Simulation summary

[DFT (PBEsol)] K4CuAgP2 [C2/m, #12], +1.5% biaxial strain in the (100) plane, other dimensions held: mean nearest-neighbour (NN) spacing = 2.818 Å, smallest first-neighbour distance of potassium = 3.352 Å, maximum first-shell bond length around potassium = 4.067 Å
[PET-MAD-S 1.6 (machine-learned potential)] ordered In0.75Al0.25As [R3m, #160], -2.4% biaxial strain in the (0001) plane: strain energy E_s = 12.16 meV atom⁻¹, average in-plane stress (tensile positive) = -3.128 GPa
[DFT (PBE)] ordered InP0.75As0.25 [R-3m, #166], -2.4% biaxial strain in the (10-10) plane, other dimensions held: D(E) averaged from about 0.2 eV below to about 0.2 eV above E_F = 0.501 states/eV per atom, strain energy E_s = 13.34 meV atom⁻¹, average in-plane stress (tensile positive) = -4.387 GPa
[DFT (PBEsol)] Sr3ReH7 [P63/mmc]: volume = 15.0 Å3/atom
[DFT (PBEsol)] Fe2AlO4 [Imma] (remark: not the ground state): calculated energy band gap = 0.00 eV
[DFT (PBE)] Li2SbOF5 [P31, #144], -1.6% biaxial strain in the (0001) plane: lattice constant a = 5.010 Å, unit-cell edge length c = 13.96 Å, density = 4.048 g/cm3, mean nearest-neighbour (NN) spacing = 1.932 Å, smallest first-neighbour distance of oxygen = 1.850 Å, maximum first-shell bond length around oxygen = 1.900 Å
[DFT (PBE)] Ag2CoBi [Fm-3m, #225]: E_form = 0.54 eV/atom
[PET-OMat-S (machine-learned potential)] SrScC4 [C2/m, #12]: compression modulus = 80 GPa